According to TM, Cu at the Pd position (4-fold site) in Pd₃Te₄ [I4₁/amd] (sublattice concentration 1/12) (remark: doubtful: it includes the strain energy of another functional's geometry) has a substitution energy of 0.6 eV.